Computed values

BaMgOS in P6$_3$mc by GGA-PBEsol (remark: without LO-TO splitting) => highest-frequency Γ mode without LO–TO splitting 634 cm-1
ZrNiCuAl in P63mc by PET-OMat-S (machine-learned potential) (remark: without LO-TO splitting) => highest-frequency Γ mode without LO–TO splitting 326 cm-1
AgAlS$_2$ (silver aluminum sulfide) in P3m1, biaxially strained by +0.5% in the (10$\bar{1}$0) plane by PET-OMAD-S (machine-learned potential) (remark: without LO-TO splitting) => highest-frequency Γ mode without LO–TO splitting 440 cm-1
TiNBr in R-3m, -3% uniaxial strain along [11-20], other dimensions held by HSE06+D3(BJ) (remark: without LO-TO splitting) => highest-frequency Γ mode without LO–TO splitting 663 cm-1
Zn2GeSiAs4 in I-4 by PET-OMAD-S+D3(BJ) (machine-learned potential) (remark: without LO-TO splitting) => highest-frequency Γ mode without LO–TO splitting 392 cm-1
Cu2ZnGeTe4 in I-42m by r²SCAN (remark: without LO-TO splitting) => highest-frequency Γ mode without LO–TO splitting 223 cm-1
AuGeAs$_2$ in C2/m, at 5 GPa by r²SCAN (remark: without LO-TO splitting) => highest-frequency Γ mode without LO–TO splitting 249 cm-1
Ga$_2$AlN$_2$P in Imm2, biaxially strained by +0.5% in the (100) plane by r²SCAN (remark: without LO-TO splitting) => highest-frequency Γ mode without LO–TO splitting 653 cm-1
Cu$_2$SnSiO$_6$ in Pmm2, sheared by +2.25% between the [100] and [010] axes by GGA-PBEsol (remark: not the ground state; doubtful: it relaxed to a cell whose proportions differ from the given one's by over 8%; without LO-TO splitting) => highest-frequency Γ mode without LO–TO splitting 891 cm-1
SnSi$_3$ in Pmmn, biaxially strained by -0.75% in the (010) plane by r²SCAN (remark: without LO-TO splitting) => highest-frequency Γ mode without LO–TO splitting 501 cm-1
TaMn$_4$Ru in F$\bar{4}$3m, biaxially strained by +1% in the (111) plane by GGA-PBEsol (remark: without LO-TO splitting) => highest-frequency Γ mode without LO–TO splitting 303 cm-1
Mn$_4$Pd$_3$Cu in P4/mmm by r²SCAN (remark: not the ground state; without LO-TO splitting) => highest-frequency Γ mode without LO–TO splitting 229 cm-1
Zn2Sn2S3Se in Cm by SevenNet-l3i5 (machine-learned potential) (remark: without LO-TO splitting) => highest-frequency Γ mode without LO–TO splitting 286 cm-1
Ti$_4$IrAg in P4/mmm, at 2 GPa by GGA-PBEsol (remark: without LO-TO splitting) => highest-frequency Γ mode without LO–TO splitting 348 cm-1
ScAlN$_2$ in Pmc2$_1$ by GGA-PBEsol (remark: without LO-TO splitting) => highest-frequency Γ mode without LO–TO splitting 745 cm-1
LaAgGa2Al in Imm2 by SevenNet-l3i5 (machine-learned potential) (remark: without LO-TO splitting) => highest-frequency Γ mode without LO–TO splitting 240 cm-1